First-principles data

WMoS3Se (P3m1), +2.4% uniaxial strain along [0001] | r2SCAN+D3(BJ) | lowest ω$_{opt}$(Γ) (< 0 if imaginary): 23.97 cm⁻¹
RbCdIrI$_2$Br$_2$Cl$_2$ (P1, #1) | GGA-PBEsol | electron effective mass m*: 1.33 m0
NaVI3 (P63/mmc) | HSE (remark: not the ground state) | theoretical density: 3.980 g/cm^3 | average nearest-neighbor distance: 3.073 Å | lattice constant a: 7.940 Å | length of lattice vector c: 6.950 Å | average distance from the Na site to its 12 nearest neighbors: 4.076 Å
YRhC2 (Amm2), -1% uniaxial strain along [010] | r2SCAN+D3(BJ)-ATM+SOC (remark: doubtful) | average Fermi velocity: 3.630 10⁵ m/s
Cd$_6$S$_3$SeTe$_2$ (P3m1, #156) | r²SCAN | theoretical density: 5.267 g/cm^3 | average nearest-neighbor distance: 2.627 Å | lattice constant a: 4.346 Å | length of lattice vector c: 21.30 Å | average distance from the Cd site to its 4 nearest neighbors: 2.667 Å
ScIn$_3$AlN$_5$ (R3m, #160) | r²SCAN | atomic volume: 14.3 Å³/atom
gallium(III) arsenate (GaAsO$_4$) (I4$_1$/amd, #141) | LDA | calculated VBM–CBM gap: 1.75 eV
W$_3$VC$_4$ (P$\bar{6}$m2, #187) | GGA-PBEsol (remark: without LO-TO splitting) | highest Γ-point phonon frequency: 755 cm⁻¹
Zr$_2$Ta$_2$C$_3$Si (Imm2, #44) | r²SCAN | lattice constant a: 4.758 Å | length of lattice vector b: 4.782 Å | length of lattice vector c: 9.482 Å | theoretical density: 9.368 g/cm^3 | average nearest-neighbor distance: 2.264 Å
KHI$_2$ (I4/mcm, #140) | HSE06+BSE | index of refraction at 589 nm (excitons included): 2.175
MgHg$_4$S$_4$Se (R3m, #160), -1.6% biaxial strain in the (0001) plane | r²SCAN | atomic volume: 25.6 Å³/atom
caesium tellurate (Cs$_2$TeO$_4$) (I4/mmm, #139) | SevenNet-l3i5 (machine-learned potential) (remark: doubtful: it relaxed to a cell whose proportions differ from the given one's by over 8%) | bulk modulus B$_0$: 18 GPa
Sr$_4$SnTe$_5$ (R$\bar{3}$m, #166) | GGA-PBEsol | elastic Debye temperature θ$_D$: 207.3 K
Rb2NaAgTiSe4 (C222), at 2 GPa | GGA-PBEsol | atomic volume: 27.9 Å³/atom
HfSSe (P3m1, #156) | rVV10 (remark: without LO-TO splitting) | highest Γ-point phonon frequency: 359 cm⁻¹
NiCu$_4$ (I4/m, #87) | HSE (remark: without LO-TO splitting) | highest Γ-point phonon frequency: 230 cm⁻¹
Nb$_3$MoRu$_2$ (Cmmm, #65) | PET-OMAD-S (machine-learned potential) (remark: without LO-TO splitting) | highest Γ-point phonon frequency: 245 cm⁻¹
InGa$_3$As$_2$Bi$_2$ (Amm2, #38) | r²SCAN | theoretical density: 6.454 g/cm^3 | average nearest-neighbor distance: 2.589 Å | lattice constant a: 4.329 Å | length of lattice vector b: 8.599 Å | length of lattice vector c: 12.33 Å | average distance from the Bi site to its 4 nearest neighbors: 2.740 Å
RuIr$_2$Cu (P4/mmm, #123) | HSE | calculated VBM–CBM gap: 0.00 eV
V$_4$Mo$_3$ (R$\bar{3}$m, #166) | r2SCAN+D3(BJ)+SOC | atomic volume: 13.9 Å³/atom
Pb$_2$MgSn$_2$S$_5$ (R$\bar{3}$m, #166) | r²SCAN (remark: doubtful: the gap is so narrow that the bands may be crossed or inverted) | calculated min. direct gap: 0.477 eV
Cs$_2$KOI (P4/mmm, #123) | HSE (remark: doubtful: the cell and its end members may not have kept one structure) | mixing enthalpy with respect to Pm$\bar{3}$m K$_3$OI and Pm$\bar{3}$m Cs$_3$OI: 12.91 meV/atom
HfTiIn (P4/nmm, #129) | rev-vdW-DF2 | atomic volume: 21.4 Å³/atom
Cd$_2$SiS$_4$ (I$\bar{4}$2m, #121) | RPA@r2SCAN | enthalpy of formation: -0.87 eV per atom